Computed values

r2SCAN meta-GGA gives silver aluminium oxide (AgAlO2) (No. 10) a ΔE_f of -1.95 eV atom⁻¹.
r²SCAN+U predicts that Al2WO6 (No. 60) has a ΔE_f of -2.85 eV atom⁻¹.
r²SCAN+U gives Sc3WO6 (R32) a ΔE_f of -3.32 eV atom⁻¹.
r2SCAN meta-GGA gives RbNiO2 (Cmce) a ΔE_f of -1.25 eV atom⁻¹.
r²SCAN+rVV10 predicts that CrMo5Te6 (No. 6) has a ΔE_f of -0.20 eV atom⁻¹.
r2SCAN meta-GGA gives Mn2Ge (No. 225) a ΔE_f of -0.14 eV atom⁻¹.
r2SCAN meta-GGA gives AuGeNbO5 (No. 166) a ΔE_f of -1.65 eV atom⁻¹.
r²SCAN+rVV10 predicts that YAu4P2F (No. 6) has a ΔE_f of -1.00 eV atom⁻¹.
r²SCAN+U+rVV10 gives hexagonal cobaltous oxide a ΔE_f of -1.19 eV atom⁻¹. When CoO (Fm-3m) is measured, the formation enthalpy is -237.9 kJ/mol, or -1.233 eV/atom.
r2SCAN meta-GGA gives ScSiCN (No. 186) a ΔE_f of -1.06 eV atom⁻¹.
r2SCAN meta-GGA gives ZrAg3Si (No. 83) a ΔE_f of -0.08 eV atom⁻¹.
r2SCAN meta-GGA predicts that InRuO3 (No. 159) has a ΔE_f of -1.31 eV atom⁻¹.
r2SCAN meta-GGA predicts that TiFeCoGe (No. 216) has a ΔE_f of -0.38 eV atom⁻¹.
r2SCAN meta-GGA gives antimony(III,V) oxide (SbO2) (No. 2) a ΔE_f of -1.42 eV atom⁻¹. Experimentally, Sb2O4 (phase not stated) has a formation enthalpy of -895 kJ/mol (298 K).
r²SCAN+rVV10 predicts that ScHf(CN2)2N (No. 2) has a ΔE_f of -1.01 eV atom⁻¹.
r²SCAN+rVV10 gives Ga2O2(SeO3) (No. 14) a ΔE_f of -1.65 eV atom⁻¹.
r2SCAN meta-GGA gives Co5Ge2 (No. 12) a ΔE_f of 0.06 eV atom⁻¹.
r²SCAN+U gives Sc2Ti3IrO12 (No. 149) a ΔE_f of -2.87 eV atom⁻¹.
r2SCAN meta-GGA gives Mn7Sn (No. 38) a ΔE_f of 0.00 eV atom⁻¹.
r2SCAN meta-GGA gives Ba2NiZn2P3 (No. 194) a ΔE_f of -0.81 eV atom⁻¹.
r2SCAN meta-GGA gives BaLa2Mn3N6 (No. 5) a ΔE_f of -0.99 eV atom⁻¹.
r²SCAN+rVV10 predicts that spinel Sn2SiN4 has a ΔE_f of -0.23 eV atom⁻¹.
r2SCAN meta-GGA predicts that Al7C (No. 143) has a ΔE_f of 0.02 eV atom⁻¹.
r2SCAN meta-GGA predicts that Y5C3P (No. 63) has a ΔE_f of -0.75 eV atom⁻¹.